DFT results

compound, space group, system, theory, remark, result
Pt2Si3, P63/mmc, "(0001) slab, 6.1 Å film", rSCAN, doubtful, average DOS within approximately ±0.2 eV of the Fermi level 0.337 states/eV per atom
B2 SiRu, -, "(110) slab, 6.2 Å film", r2SCAN, -, average DOS within approximately ±0.2 eV of the Fermi level 0.447 states/eV per atom
NiFeB2, -, "film, in (010) orientation,, about 7 Å thick (on the ordered crystal's own axes), with Mn for the outermost Fe", PBE, -, average DOS within approximately ±0.2 eV of the Fermi level 0.539 states/eV per atom; spin polarization P close to the Fermi level -10.24 %; maximum atom-resolved spin moment 3.100 μ_B
ordered YAlGe0.5Si0.5, Amm2, "(010) slab, 6.0 Å film", PBEsol, doubtful, average DOS within approximately ±0.2 eV of the Fermi level 0.539 states/eV per atom